Computed values

At the rev-vdW-DF2 level, dissociation of adsorbed AlH3(N(CH3)3) into adsorbed AlH2(N(CH3)3) and an adsorbed H atom on the (111) surface of Rh (remark: it probably has a faster way to split) shows a stretched Al-H bond length in the TS geometry (bond breaking) of 2.38 Å, a magnitude of the imaginary vibrational wavenumber at the saddle point, slab kept rigid of 377 cm^-1 and a q_Bader(ads) at the TS of 1.27 e.
According to RPBE//r2SCAN+rVV10, the etch reaction Co(s) + 2 HCl(g) + NH3(g) → CoCl2(NH3)(g) + H2(g) of bulk Co (P63/mmc) (remark: only r2SCAN+rVV10 has a lab check's verdict) has a total reaction energy per atom removed of 0.01 eV.
At the r2SCAN+rVV10 level, BaTiO3 (perovskite) with vacancy concentrations of 1/8 V_Ti and 2/8 V_O per formula unit (lowest-energy configuration found, zero stress, space group Cm, pseudocubic axes with a ≤ b ≤ c) (remark: not checked against measurements) shows a unit cell parameter a of 3.985 Å, a unit cell parameter b of 3.985 Å, a c-axis length of 4.061 Å, a V/f.u. of 64.50 Å3, an average cation–anion–cation bond angle between linked octahedra of 172.0 ° and a largest departure of a unit-cell angle from 90° of 0.3 °.
At the binary-encounter-Bethe (BEB) theory on Hartree-Fock orbitals with an ωB97M-V threshold level, gaseous Mo(NtBu)(OH) (name: (tert-butylimido)(hydroxo)molybdenum) (remark: not checked against measurements; Hartree-Fock's electronic state may differ from DFT's) shows a total EI cross section (50 eV) of 17.6 Å², a total EI cross section (70 eV) of 18.8 Å², a total EI cross section (100 eV) of 18.5 Å², a total EI cross section (200 eV) of 15.0 Å², a total EI cross section (500 eV) of 8.91 Å² and a total EI cross section (1000 eV) of 5.44 Å².
At the BEEF-vdW on rev-vdW-DF2 geometries level, an ordered monolayer of the thiol C6H6S (R-SH → RS* + ½ H2, R = phenyl) on uncoated TiN(100) substrate (4.48 molecules/nm², 2 per cell) (remark: not checked against measurements) shows a grafting energy per molecule from the vapour onto the ungrafted surface (favourable when negative) of -0.92 eV and a work function of the bare surface of 3.14 eV.
According to LAK on r2SCAN geometries, an O atom (bonded to 1 In, 1 Ga and 2 Zn; 3.26 Å from the defect) at interstitial H (charge -1; as H on metal; nearest metals Zn at 1.8 Å, In at 1.9 Å, Zn at 2.5 Å, In at 3.4 Å and Zn at 3.5 Å) in InGaZnO4 (amorphous, quench rate = 3 K/ps) (remark: such values missed their lab check; a learned potential made the glass; usually not the lowest form at this charge; includes a lasting rearrangement of the glass) has a C_Q (e²qQ/h) of ¹⁷O of -2.47 MHz.
At the r2SCAN+rVV10 level, the reaction O-Sn(NMe2)3* → O-SnH(NMe2)2* + MeN=CH2 (β-hydride elimination; following O-H* + Sn(NMe2)4 → O-Sn(NMe2)3* + HNMe2; the grafted Sn is bonded to one O of the surface) on alpha-cristobalite SiO2 (101) surface, single silanol coverage 4.9 /nm² (periodic surface cell, 1.63 nm²) (remark: other bonds change too) shows a zero-point vibrational contribution to the energy of reaction to the separated products of -0.20 eV.
At the HSE06 on r2SCAN geometries level, an O atom (bonded to 4 In at 2.09 to 2.45 Å) in amorphous In-Ga-Zn oxide (In:Ga:Zn = 10:1:1) (defect-free, quenched sample 2) (remark: such values missed their lab check; a learned potential made the glass) shows a C_Q (e²qQ/h) of ¹⁷O of -1.53 MHz.
At the DFT-r2SCAN level, an O vacancy in the interfacial region of orthorhombic Hf0.5Zr0.5O2(100) on amorphous SiO2 (3.0 Å into the orthorhombic Hf0.5Zr0.5O2 from interface 2, at a site bonded to 2 Hf + 1 Zr, Fermi level at the VBM of orthorhombic Hf0.5Zr0.5O2, against O2 molecules) (remark: one site in one model; not checked against measurements) shows a defect formation energy in charge state +2 of -0.83 eV and a defect formation energy in charge state +1 of 2.59 eV.
According to CCSD(T)//ωB97X-D3(BJ), the gas-phase dissociative ionization e⁻ + BMe2(OH2) → BMe(OH2)⁺ + CH3 + 2 e⁻ (remark: not checked against measurements) has a thermodynamic threshold energy at 0 K of 9.66 eV.
At the harmonic transition-state theory on r2SCAN+rVV10//rev-vdW-DF2 level, Ir(PF3)4* → Ir(PF3)3* + PF3* over the Si-terminated (011) facet of IrSi (b < a < c) (remark: the same calculation in rev-vdW-DF2 missed its lab check on barriers) shows a log10 kf(200 °C) in s⁻¹ of 11.2, a log10 kf(300 °C) in s⁻¹ of 11.4, a log10 kf(400 °C) in s⁻¹ of 11.6 and a log10 kb (s⁻¹ per site, unit coverages) at 300 °C of -7.6.
According to ωB97M-V/SMD//B3LYP-D4, the aqueous reaction HOOCCOOH + In(OH)2(OIn(OH)2(H2O))(H2O) → In(OH)2(OC(O)(C(O)(OH)))(H2O) + In(OH)3(H2O) (1 M undissociated species in pure water, implicit solvent only) (remark: checked against only a few measurements) has a free-energy change ΔG from reactants to products at 25 °C of -10.2 kJ/mol and an electronic energy of reaction of 7.6 kJ/mol.
At the DFT-PBEsol level, the band of the O-H stretch of OH bonded to Hf (one mode per cell) at the reacting site after the step Mo(CO)6 → Mo(CO)5* + CO on hydroxylated m-HfO2(-111) with 2.3 terminal and 2.3 bridging OH groups per nm² (supercell cross-section 1.3 nm²) (remark: the product may have lower forms) shows an average length of the bonds undergoing the stretching vibration of 0.973 Å.
According to PBEsol + Boltzmann transport with a constant mean free path, CaNiN (calcium nickel nitride) (P42/mmc) (r²SCAN geometry) (remark: not checked against measurements) has an orbital MR (B ⊥ I, Bλ = 100 T nm, three-axis average) of 1.0 %, an orbital MR (B ⊥ I, Bλ = 1000 T nm, three-axis average) of 26 %, a longitudinal orbital magnetoresistance Δρ/ρ at Bℓ = 100 T nm, averaged over three axes of 0.40 % and a longitudinal orbital magnetoresistance Δρ/ρ at Bℓ = 1000 T nm, averaged over three axes of 4.9 %.
At the HSE06 on r2SCAN+rVV10 geometries level, the (31-40)-plane 180° domain wall of wz-GaN (IDB* inversion domain boundary, kinks every 3½ unit cells, wall step by motion of these kinks, biaxial strain of +5% normal to the c axis) (remark: not checked against measurements; small changes of the gap are unreliable) shows a computed band-gap energy (of a single domain, on the supercell's k-mesh) of 2.51 eV, a computed band-gap energy (with the walls, on the supercell's k-mesh) of 2.48 eV, an upward shift of the valence band top from its single-domain position of 0.02 eV and a conduction band minimum relative to that of a single domain of 0.00 eV.
At the r2SCAN on r2SCAN+rVV10 geometries level, an F atom (bonded to W; one of 6 alike) of intact adsorbed WF6 on β-Si3N4 (0001) facet functionalized with NH2 at 6.0/nm² and NH at 6.0/nm² (adsorption density 0.67 nm⁻²) (remark: less sure, as electrons probably drifted into a level that the hole pulls down) shows an atoms-in-molecules (AIM) charge on F with the core vacancy present and its charge counted of 0.03 e and a gain in QTAIM electron population of the adsorbate due to the core hole (exaggerates the charge transfer) of 0.16.
At the RPBE//rev-vdW-DF2 level, the reaction Ru(dmbd)(CO)3* + O* → Ru(CO)3* + CH3C(CH2)C(CH2)(CH3)O* on Ru(0001) (dmbd: 2,3-dimethylbutadiene) (remark: a ligand is bound by another atom than usual; only an estimate, as no saddle converged) shows an E_act vs. separately adsorbed reactants of 2.59 eV.
According to rev-vdW-DF2, CHCCH* dissociation into CHC* and CH* on Mo(321) (remark: not checked against measurements) has a reaction energy for separately adsorbed reactants and products of -0.50 eV.
According to ωB97M-V/SMD//B3LYP-D4, the second intermediate in the cleavage of the Si–O bond of the SiO2 cluster model SiF3-OSiH3 by H2PO4⁻ in aqueous solution (3 further explicit waters, etchant at 1 mol/L, associative path; at this point: adduct) has a Wiberg bond index of the Si–O bond to the leaving group of 0.54, a q_IAO(central Si) of 1.94 e and a net atomic charge of the leaving O from IAO population analysis of -1.01 e.
At the HSE06 on r2SCAN geometries level, an O atom (bonded to 1 In and 3 Zn; 2.80 Å from the defect) at an O vacancy holding two H (charge +2; as one H on metal and a hydroxyl; the missing O was bonded to 1 In and 3 Zn; nearest metals Zn at 1.9 Å, Zn at 2.2 Å, In at 2.3 Å, Zn at 2.8 Å and Zn at 3.1 Å) in a-InZnO (In:Zn = 1:5) (remark: such values missed their lab check; a learned potential made the glass) shows a C_Q (e²qQ/h) of ¹⁷O of 3.57 MHz.
At the optB88-vdW//rev-vdW-DF2 level, a layer of adsorbed SiH3 on Mo/Si-terminated tetragonal MoSi2(110) (cell cross-section 1.25 nm^2) (remark: not checked against measurements) shows an integral formation energy per adsorbate at 6.4 nm⁻², SiH4(g)/H2(g) references of -0.82 eV, an integral formation energy per adsorbate at 7.2 nm⁻², SiH4(g)/H2(g) references of -0.68 eV and an integral formation energy per adsorbate at 8.0 nm⁻², SiH4(g)/H2(g) references of -0.55 eV.
According to HSE06-D3(BJ)//r2SCAN+rVV10 with a ωB97M-V cluster correction, the reaction Si-H* + TiBr4 → Si-Br* + TiHBr3 on H-terminated Si(100)-(2×1), one H per surface dimer atom (simulation cell cross-section 1.18 nm²) (remark: r2SCAN+rVV10 missed its lab check on barriers) has a ΔE‡ relative to the separated reactants of 0.40 eV.
At the transition-state theory on rev-vdW-DF2//r2SCAN+rVV10 level, the reaction HfCp(NMe2)3 → C11H22HfN3* + H* (by C-H scission; HfCp(NMe2)3 = (cyclopentadienyl)tris(dimethylamido)hafnium) at a full inhibitor layer of methanesulfonic acid (bound by MeSO3H → CH3SO3* + ½ H2; 5.4 per nm²) on clean copper (111) surface (1.48 nm² surface unit cell, gas-phase pressure of 10 Pa) (remark: not checked against measurements; a spectator ligand has slipped on or left its metal; an unconfirmed saddle; the inhibitors move aside, over an unknown barrier; the reference layer relaxed to a lower form; with estimated vibrations) shows an Arrhenius activation energy for reaction from the adsorbed state (250 °C) of 1.83 eV, a log10(k/s⁻¹) from the adsorbed state at 250 °C of -4.9, a lg(k_rev/s⁻¹), T = 250 °C of 1.9 and a log10 of the reactive sticking coefficient at 250 °C of -19.0.
According to r2SCAN-D4//PBE0-D3(BJ), the gas-phase reaction S(NEtMe)2 → S(NEtMe) + NEtMe (remark: not checked against measurements) has a reaction enthalpy for bond cleavage at 298 K of 171.2 kJ/mol.
At the DFT-r2SCAN level, a Zn atom (bonded to 5 O; 3.33 Å from the defect) at an O vacancy holding one H (charge -1; as H on metal; the missing O was bonded to 2 In and 1 Zn; nearest metals In at 1.7 Å, In at 2.1 Å, Zn at 2.1 Å, In at 3.4 Å and In at 3.5 Å) in amorphous In-Ga-Zn oxide (In:Ga:Zn = 4:2:3) (remark: not checked against measurements; a learned potential made the glass; metals trap two of the electrons, and in HSE06 such forms are almost never as stable as charge +1; without the cell's charged background, about 0.2 eV higher per unit of positive charge; with the core hole its sign may differ) shows a Zn 1s BE shift (initial state only) vs. mean Zn BE of the defect-free film of -0.06 eV and an initial-state zinc 1s core-electron binding energy minus that of the same atom without the defect of 0.04 eV.
According to RPBE//rev-vdW-DF2, the reaction Sc(Me-amd)Cp2(g) + 3 Al(CH3)3(g) → Al3Sc(s) + 21/5 CpH(g) + 2 HCN(g) + 47/5 H2(g) (Me-amd: N,N'-dimethylacetamidinate) (remark: this method missed its lab check, putting depositions too far uphill) has a reaction energy without zero-point or thermal corrections of 10.54 eV, a reaction free energy at 200 °C with each gas at 1 bar of 2.73 eV, a reaction free energy at 300 °C with each gas at 1 bar of 1.48 eV and a reaction free energy at 400 °C with each gas at 1 bar of 0.22 eV.
According to one-shot HSE06 on r2SCAN+rVV10 orbitals and geometries, a free-standing (001) film of 4 cation layers cut from β (C2/m) Ga2O3 (indexed on a 12.2 × 3.0 × 5.8 Å cell, bare) (remark: this method missed its lab check; it may have no barrier to the lower form; only metastable; the k-mesh can miss a band edge) has an ionisation energy from the bulk band edge (face with the higher vacuum level) of 10.33 eV and a bulk-based ionization potential (IP) of the surface with lower E_vac of 8.91 eV.
According to DFT-HSE06, an O vacancy plus 2 Cl near the a-SiO2/a-InGaZnO4 heterointerface, model 2 (1.2 Å into the a-InGaZnO4 from interface 1) (remark: one site in one model; the defect moves or rebonds away from this site; a nearby site is lower; a lower structure may be missing; includes a wider rearrangement of the stack; not checked against measurements) has a DFT reaction energy of passivation against Cl2 molecules, EF at mid-gap in amorphous InGaZnO4 (negative values exothermic) of 0.24 eV and an energy of the passivation reaction with 2 HCl that releases H2 (negative = exothermic), EF at midgap of amorphous InGaZnO4 of 2.20 eV.
At the optB88-vdW//rev-vdW-DF2 level, BHOC(CH3)(CHC(CH3)(O)) adsorbed on the Ni (111) facet (remark: the same calculation in rev-vdW-DF2 missed its lab check) shows an E_f (vs. BH3(g), H2O(g), CH4(g), H2(g)) of 2.16 eV.
According to DFT-HSE06, Cl on Se's site beside a vacancy of Se across the layer in free-standing monolayer 2H-WSe2 has an equilibrium charge state at midgap of 0.00 e, a highest thermodynamically stable charge state of 1 e and a lowest thermodynamically stable charge state of -1 e.
At the B3LYP-D4/C-PCM level, the second transition state in the aqueous cleavage of the Si-F bond of Si(OSiH3)2(OH)-F (a cluster model of fluorinated SiO2) by OH⁻ (3 further explicit waters, etchant at 1 mol/L, associative path; at this point: Si-F breaks) shows a Si–F distance to the leaving group of 2.190 Å and an imaginary-mode frequency νi (magnitude) of 140 cm^-1.
At the rev-vdW-DF2 level, Al(N(CH3)2)Cl2 adsorbate on Al3Ti(110) with Al termination shows a shortest Al–Ti bond length between adsorbate and surface of 2.77 Å, a minimum Al(ads)-Al(surf) bond distance of 2.81 Å, a shortest N–Al bond length between adsorbate and surface of 2.01 Å, a shortest Cl–Al bond length between adsorbate and surface of 2.38 Å, an Al-N bond length of the adsorbed species of 1.99 Å and a C-N bond length of the adsorbed species of 1.48 Å.